Computed values

## LuTa₂Ge₂ in No. 139
SCAN results
DOS within ~0.2 eV of E_F: 0.251 states/eV per atom

## CaAg₂S₂ in No. 139
r2SCAN meta-GGA results
remark: doubtful
harmonic average of the effective mass of holes over crystal directions: 0.535 m_0

## Sn₅C₂Si₃ in No. 160
GGA-PBEsol results
remark: without LO-TO splitting
highest Γ-point phonon frequency: 653 cm⁻¹

## HfInN₂ in No. 123
DFT-LDA results
DOS within ~0.4 eV of E_F: 0.268 states/eV per atom
mixing energy relative to HfN and InN in the Fm-3m structure: 214.1 meV per atom